Q: What does r2SCAN ΔSCF on r2SCAN+rVV10 geometries give for a C atom (bonded to 3 H and N; C-N 1.45 Å; one of 2 alike) of intact adsorbed Ti(NMe2)4 on bare NiAl(110) (coverage 1.08 per nm²) (remark: not checked against measurements)?
A: The initial-state part of the C 1s shift (relative to C bonded to 3 H and N in gaseous Ti(NMe2)4, a mean over 8 such atoms, after adding the adsorbate-free surface's work function) is 1.88 eV.

Q: What does r2SCAN ΔSCF on r2SCAN+rVV10 geometries give for a C atom (bonded to 3 C) of intact adsorbed Pt(MeCp)Me3 on clean Ge(100)-p(2×2) surface with asymmetric dimers (areal coverage of 0.78 per square nanometer) (remark: not checked against measurements; partly dissociated, with a bond stretched by over 18%; at best metastable, as a reacted form is lower)?
A: The initial-state part of the C 1s shift (relative to C bonded to 3 C and Pt in gaseous Pt(MeCp)Me3) is 0.43 eV.

Q: What does r2SCAN ΔSCF on r2SCAN+rVV10 geometries give for a C atom (bonded to O and 2 C) of intact adsorbed acetylacetone (enol) on bare hexagonal La2O3(0001) (coverage 0.83 per nm²) (remark: not checked against measurements; at best metastable, as a reacted form is lower)?
A: The initial-state part of the C 1s shift (relative to C bonded to O and 2 C in gaseous Hacac, 1.25, 1.43 and 1.50 Å from its heavy neighbours) is -0.60 eV.

Task: estimate the r2SCAN ΔSCF on r2SCAN+rVV10 geometries result for a C atom (in C3NiO3; bonded to O and Ni; one of 3 alike) of the adsorbed product of the step Ni(CO)4 → Ni(CO)3* + CO on hydroxylated (0001) surface of α-Al2O3 with a bridging OH density of 15.3 nm⁻² (areal coverage of 0.73 per square nanometer) (remark: not checked against measurements; the product may have lower forms).
Answer: C 1s CLS, initial-state component, relative to C bonded to O and Ni in Ni(CO)4(g) -1.18 eV

Task: estimate the r2SCAN ΔSCF on r2SCAN+rVV10 geometries result for a C atom (bonded to 2 O and C) of intact adsorbed acetic acid on AlN(0001), with three F for every four top Al atoms (coverage 1.00 per nm²) (remark: not checked against measurements; the slab has an unscreened polarization field; a bond of the surface opens).
Answer: C 1s chemical shift in the initial-state approximation, referenced to carbon bonded to 2 O and one C in the free AcOH molecule 3.49 eV

Q: What does r2SCAN ΔSCF give for the C_{O}–Zn_{Ga} pair in beta-Ga2O3 (space group C2/m) (charge +3, on the O site with 3 Ga at 1.84 to 1.94 Å and the Ga site with 4 O at 1.84 to 1.87 Å, atom: C with 3 O at 1.28 to 1.31 Å, part of the defect) (remark: such values missed their lab check)?
A: The initial-state contribution to the C 1s core-level shift relative to interstitial C in charge state +4 is -0.77 eV.

Task: estimate the r2SCAN ΔSCF on r2SCAN+rVV10 geometries result for a C atom (in C5HF6O2; bonded to 3 F and C; C-F 1.32 to 1.35 Å, C-C 1.55 Å) of reacted hexafluoroacetylacetone (enol) (split into C5HF6O2 (on In) and H (on O)) on hydroxylated bixbyite In2O3(111) surface with 3.4 bridging OH groups per nm² (areal coverage of 0.56 per square nanometer) (remark: not checked against measurements; other products may be lower).
Answer: initial-state part of the C 1s shift (relative to C bonded to 3 F and C in gaseous Hhfac, 1.34, 1.34, 1.34 and 1.52 Å from its heavy neighbours) -1.13 eV

Q: What does r2SCAN ΔSCF on r2SCAN+rVV10 geometries give for a C atom (in C5H5; bonded to H and 2 C, and to Si of the surface; one of 2 alike) of the adsorbed product of the step MgCp2 → Mg(C5H5)* + C5H5* on clean Si(100)-p(2×2) surface with asymmetric dimers (areal coverage of 0.85 per square nanometer) (remark: not checked against measurements; the product may have lower forms)?
A: The ground-state (initial-state) contribution to the C 1s CLS relative to C bonded to H, 2 C and Mg in gas-phase MgCp2 is 2.13 eV.